We ran HSE06-D3(BJ) on r2SCAN+rVV10 geometries on monolayer SnS2 on a polar monolayer of CuGaP2Se6 (√3×√3 on 1×1 cells, rotated by 30°, the polar layer strained to fit, the polar layer's dipole away from SnS2, which lies on its side without the Cu) (remark: not checked against measurements) and found that its change in electrostatic potential from the vacuum below to the vacuum above is -0.410 V.
We ran HSE06-D3(BJ) on r2SCAN+rVV10 geometries on the PtS2/Al2Te3 heterobilayer with polar α-In2Se3-type Al2Te3 (2×2 PtS2 on the tetrahedral side of a √3×√3 polar layer strained to match, 30° twist, P toward PtS2) (remark: not checked against measurements) and found that its change in electrostatic potential from the vacuum below to the vacuum above is 1.315 V.